RhCl(PF3) adsorbed on Rh(111) precovered with 6.0 Cl per nm², 1.01 nm² cell; rev-vdW-DF2 (remark: the layer rearranges into a higher form than its reference, and a lower one may exist; an adsorbed state may be short-lived); shortest adsorbate-surface Rh-Rh bond length: 2.44 angstrom; shortest Cl–Rh bond length between adsorbate and surface: 2.40 angstrom; shortest P–Rh bond length between adsorbate and surface: 2.27 angstrom; internal Rh-Cl bond length of the adsorbate: 2.34 angstrom; internal Rh-P bond length of the adsorbate: 2.33 angstrom; longest intra-adsorbate F-P bond length: 1.61 angstrom